crystal & symmetry & theory & ρ [g/cm^3] & E$_{compound}$ − E$_{competing}$ phases [meV/atom] & atomisation energy per atom [eV per atom] \\
\hline
ordered Zr$_{0.75}$Ti$_{0.25}$O$_{2}$ & #121 & r2SCAN & 5.61 & 22 & 7.32 \\
HgTl$_{2}$GeS$_{4}$ & #121 & r2SCAN & 6.62 & 18 & 2.96 \\